Simulation summary

Pr₂Ru₂O₇ pyrochlore was studied in r2SCAN, where its vibrational free energy at 50 K equals 61 meV/atom, its vibrational free energy at 100 K equals 59 meV/atom, its vibrational free energy at 200 K equals 50 meV/atom, its vibrational free energy at 298 K equals 32 meV/atom, its vibrational free energy at 600 K equals -58 meV/atom and its vibrational free energy at 1000 K equals -234 meV/atom. Within r2SCAN, AgAlCr₄S₈ (space group #216) is found to have a vibrational free energy at 50 K of 47 meV/atom, a vibrational free energy at 100 K of 45 meV/atom, a vibrational free energy at 200 K of 33 meV/atom, a vibrational free energy at 298 K of 12 meV/atom, a vibrational free energy at 600 K of -92 meV/atom and a vibrational free energy at 1000 K of -288 meV/atom. Within r2SCAN+rVV10, CrTeSe₄ (space group #10) is found to have a vibrational free energy at 50 K of 27 meV/atom, a vibrational free energy at 100 K of 22 meV/atom, a vibrational free energy at 200 K of 1 meV/atom, a vibrational free energy at 298 K of -32 meV/atom, a vibrational free energy at 600 K of -175 meV/atom and a vibrational free energy at 1000 K of -424 meV/atom. Within r2SCAN+rVV10, K2NaAlAs2 (space group Ibam) is found to have a vibrational free energy at 50 K of 28 meV/atom, a vibrational free energy at 100 K of 24 meV/atom, a vibrational free energy at 200 K of 3 meV/atom, a vibrational free energy at 298 K of -29 meV/atom, a vibrational free energy at 600 K of -170 meV/atom and a vibrational free energy at 1000 K of -417 meV/atom. Ni2In3 (space group P-3m1) was studied in r2SCAN, where its vibrational free energy at 50 K equals 25 meV/atom, its vibrational free energy at 100 K equals 20 meV/atom, its vibrational free energy at 200 K equals -2 meV/atom, its vibrational free energy at 298 K equals -36 meV/atom, its vibrational free energy at 600 K equals -183 meV/atom and its vibrational free energy at 1000 K equals -438 meV/atom. Within r2SCAN+U, brownmillerite-type La₂Co₂O₅ is found to have a vibrational free energy at 50 K of 51 meV/atom, a vibrational free energy at 100 K of 48 meV/atom, a vibrational free energy at 200 K of 35 meV/atom, a vibrational free energy at 298 K of 13 meV/atom, a vibrational free energy at 600 K of -93 meV/atom and a vibrational free energy at 1000 K of -290 meV/atom. Within r2SCAN, L12 FePd3 (space group Pm-3m) is found to have a vibrational free energy at 50 K of 27 meV/atom, a vibrational free energy at 100 K of 23 meV/atom, a vibrational free energy at 200 K of 2 meV/atom, a vibrational free energy at 298 K of -29 meV/atom, a vibrational free energy at 600 K of -170 meV/atom and a vibrational free energy at 1000 K of -416 meV/atom. Within r2SCAN, Sr₅Cu₂O₈ (space group #139) is found to have a vibrational free energy at 50 K of 53 meV/atom, a vibrational free energy at 100 K of 51 meV/atom, a vibrational free energy at 200 K of 39 meV/atom, a vibrational free energy at 298 K of 19 meV/atom, a vibrational free energy at 600 K of -82 meV/atom and a vibrational free energy at 1000 K of -273 meV/atom. BaP (space group #61) was studied in r2SCAN+rVV10, where its vibrational free energy at 50 K equals 27 meV/atom, its vibrational free energy at 100 K equals 21 meV/atom, its vibrational free energy at 200 K equals -3 meV/atom, its vibrational free energy at 298 K equals -38 meV/atom, its vibrational free energy at 600 K equals -189 meV/atom and its vibrational free energy at 1000 K equals -449 meV/atom. SmZn₁₂ (space group #139) was studied in r2SCAN, where its vibrational free energy at 50 K equals 24 meV/atom, its vibrational free energy at 100 K equals 19 meV/atom, its vibrational free energy at 200 K equals -4 meV/atom, its vibrational free energy at 298 K equals -39 meV/atom, its vibrational free energy at 600 K equals -189 meV/atom and its vibrational free energy at 1000 K equals -447 meV/atom. EuIr₂P₂ (space group #154) was studied in r2SCAN, where its vibrational free energy at 50 K equals 39 meV/atom, its vibrational free energy at 100 K equals 36 meV/atom, its vibrational free energy at 200 K equals 18 meV/atom, its vibrational free energy at 298 K equals -10 meV/atom, its vibrational free energy at 600 K equals -135 meV/atom and its vibrational free energy at 1000 K equals -360 meV/atom. Within r2SCAN, KLaP₄O₁₂ (space group #4) is found to have a vibrational free energy at 50 K of 93 meV/atom, a vibrational free energy at 100 K of 91 meV/atom, a vibrational free energy at 200 K of 82 meV/atom, a vibrational free energy at 298 K of 66 meV/atom, a vibrational free energy at 600 K of -13 meV/atom and a vibrational free energy at 1000 K of -168 meV/atom. L10 CoNi was studied in r2SCAN, where its vibrational free energy at 50 K equals 39 meV/atom, its vibrational free energy at 100 K equals 37 meV/atom, its vibrational free energy at 200 K equals 25 meV/atom, its vibrational free energy at 298 K equals 2 meV/atom, its vibrational free energy at 600 K equals -111 meV/atom and its vibrational free energy at 1000 K equals -318 meV/atom. Within r2SCAN, Y2NCl3 (space group Pbcn) is found to have a vibrational free energy at 50 K of 40 meV/atom, a vibrational free energy at 100 K of 37 meV/atom, a vibrational free energy at 200 K of 20 meV/atom, a vibrational free energy at 298 K of -7 meV/atom, a vibrational free energy at 600 K of -129 meV/atom and a vibrational free energy at 1000 K of -350 meV/atom. MgMnInO4 (space group P4122) was studied in r2SCAN+U, where its vibrational free energy at 50 K equals 66 meV/atom, its vibrational free energy at 100 K equals 65 meV/atom, its vibrational free energy at 200 K equals 58 meV/atom, its vibrational free energy at 298 K equals 43 meV/atom, its vibrational free energy at 600 K equals -38 meV/atom and its vibrational free energy at 1000 K equals -202 meV/atom. FrY₃F₁₀ (space group #225) was studied in r2SCAN, where its vibrational free energy at 50 K equals 45 meV/atom, its vibrational free energy at 100 K equals 43 meV/atom, its vibrational free energy at 200 K equals 30 meV/atom, its vibrational free energy at 298 K equals 8 meV/atom, its vibrational free energy at 600 K equals -100 meV/atom and its vibrational free energy at 1000 K equals -301 meV/atom. CdP₄ (space group #14) was studied in r2SCAN, where its vibrational free energy at 50 K equals 46 meV/atom, its vibrational free energy at 100 K equals 43 meV/atom, its vibrational free energy at 200 K equals 27 meV/atom, its vibrational free energy at 298 K equals 3 meV/atom, its vibrational free energy at 600 K equals -112 meV/atom and its vibrational free energy at 1000 K equals -323 meV/atom. Within r2SCAN+rVV10, Ni(O₂)₂F₂ (space group #29) is found to have a vibrational free energy at 50 K of 63 meV/atom, a vibrational free energy at 100 K of 60 meV/atom, a vibrational free energy at 200 K of 44 meV/atom, a vibrational free energy at 298 K of 19 meV/atom, a vibrational free energy at 600 K of -94 meV/atom and a vibrational free energy at 1000 K of -299 meV/atom. Mg₂ScMoO₆ (space group #1) was studied in r2SCAN+U, where its vibrational free energy at 50 K equals 71 meV/atom, its vibrational free energy at 100 K equals 70 meV/atom, its vibrational free energy at 200 K equals 64 meV/atom, its vibrational free energy at 298 K equals 51 meV/atom, its vibrational free energy at 600 K equals -25 meV/atom and its vibrational free energy at 1000 K equals -181 meV/atom. NaLa₂OsO₆ (space group #14) was studied in r2SCAN, where its vibrational free energy at 50 K equals 57 meV/atom, its vibrational free energy at 100 K equals 55 meV/atom, its vibrational free energy at 200 K equals 44 meV/atom, its vibrational free energy at 298 K equals 24 meV/atom, its vibrational free energy at 600 K equals -73 meV/atom and its vibrational free energy at 1000 K equals -259 meV/atom. InTe₂Se (space group #11) was studied in r2SCAN+rVV10, where its vibrational free energy at 50 K equals 18 meV/atom, its vibrational free energy at 100 K equals 10 meV/atom, its vibrational free energy at 200 K equals -21 meV/atom, its vibrational free energy at 298 K equals -63 meV/atom, its vibrational free energy at 600 K equals -236 meV/atom and its vibrational free energy at 1000 K equals -526 meV/atom. Within r2SCAN, YS₂ (space group #14) is found to have a vibrational free energy at 50 K of 38 meV/atom, a vibrational free energy at 100 K of 35 meV/atom, a vibrational free energy at 200 K of 21 meV/atom, a vibrational free energy at 298 K of -4 meV/atom, a vibrational free energy at 600 K of -123 meV/atom and a vibrational free energy at 1000 K of -339 meV/atom. InAsSe (space group #62) was studied in r2SCAN+rVV10, where its vibrational free energy at 50 K equals 24 meV/atom, its vibrational free energy at 100 K equals 18 meV/atom, its vibrational free energy at 200 K equals -7 meV/atom, its vibrational free energy at 298 K equals -43 meV/atom, its vibrational free energy at 600 K equals -198 meV/atom and its vibrational free energy at 1000 K equals -464 meV/atom. La3CuSiS7 (space group P63) was studied in r2SCAN, where its vibrational free energy at 50 K equals 39 meV/atom, its vibrational free energy at 100 K equals 36 meV/atom, its vibrational free energy at 200 K equals 20 meV/atom, its vibrational free energy at 298 K equals -7 meV/atom, its vibrational free energy at 600 K equals -129 meV/atom and its vibrational free energy at 1000 K equals -349 meV/atom. YZnPO (space group #166) was studied in r2SCAN, where its vibrational free energy at 50 K equals 46 meV/atom, its vibrational free energy at 100 K equals 44 meV/atom, its vibrational free energy at 200 K equals 31 meV/atom, its vibrational free energy at 298 K equals 8 meV/atom, its vibrational free energy at 600 K equals -100 meV/atom and its vibrational free energy at 1000 K equals -302 meV/atom. Within r2SCAN, BaPdGe3 (space group I4mm) is found to have a vibrational free energy at 50 K of 23 meV/atom, a vibrational free energy at 100 K of 17 meV/atom, a vibrational free energy at 200 K of -7 meV/atom, a vibrational free energy at 298 K of -42 meV/atom, a vibrational free energy at 600 K of -196 meV/atom and a vibrational free energy at 1000 K of -459 meV/atom. Within r2SCAN, La₆TaO₁₂ (space group #148) is found to have a vibrational free energy at 50 K of 48 meV/atom, a vibrational free energy at 100 K of 45 meV/atom, a vibrational free energy at 200 K of 32 meV/atom, a vibrational free energy at 298 K of 10 meV/atom, a vibrational free energy at 600 K of -98 meV/atom and a vibrational free energy at 1000 K of -299 meV/atom. Within r2SCAN+rVV10, PdO₂ (space group #166) is found to have a vibrational free energy at 50 K of 79 meV/atom, a vibrational free energy at 100 K of 78 meV/atom, a vibrational free energy at 200 K of 71 meV/atom, a vibrational free energy at 298 K of 59 meV/atom, a vibrational free energy at 600 K of -11 meV/atom and a vibrational free energy at 1000 K of -159 meV/atom. Within r2SCAN, LaAu₂O₄ (space group #15) is found to have a vibrational free energy at 50 K of 52 meV/atom, a vibrational free energy at 100 K of 49 meV/atom, a vibrational free energy at 200 K of 35 meV/atom, a vibrational free energy at 298 K of 13 meV/atom, a vibrational free energy at 600 K of -94 meV/atom and a vibrational free energy at 1000 K of -294 meV/atom. Hf₅Sn₄ (space group #193) was studied in r2SCAN, where its vibrational free energy at 50 K equals 22 meV/atom, its vibrational free energy at 100 K equals 17 meV/atom, its vibrational free energy at 200 K equals -8 meV/atom, its vibrational free energy at 298 K equals -44 meV/atom, its vibrational free energy at 600 K equals -199 meV/atom and its vibrational free energy at 1000 K equals -465 meV/atom. Tl₂SnO₃ (space group #62) was studied in r2SCAN, where its vibrational free energy at 50 K equals 44 meV/atom, its vibrational free energy at 100 K equals 39 meV/atom, its vibrational free energy at 200 K equals 20 meV/atom, its vibrational free energy at 298 K equals -9 meV/atom, its vibrational free energy at 600 K equals -136 meV/atom and its vibrational free energy at 1000 K equals -363 meV/atom. Within r2SCAN, Cs₂LiPO₄ (space group #36) is found to have a vibrational free energy at 50 K of 69 meV/atom, a vibrational free energy at 100 K of 66 meV/atom, a vibrational free energy at 200 K of 50 meV/atom, a vibrational free energy at 298 K of 27 meV/atom, a vibrational free energy at 600 K of -78 meV/atom and a vibrational free energy at 1000 K of -271 meV/atom.